Within r2SCAN on r2SCAN+rVV10 geometries, an isolated slab with 8 metal-atom layers built from bulk P42/nmc Hf₀.₅Zr₀.₅O₂ in the (100) orientation (Miller indices referred to a 3.6 × 3.6 × 5.2 Å cell, alternating Hf and Zr planes, 1 NH₃ adsorbed per 37 Å² cell on each surface) (remark: not checked against measurements) is found to have an energy of the crystal that it was cut from relative to the bulk monoclinic (P21/c) phase of 113.7 meV per cation.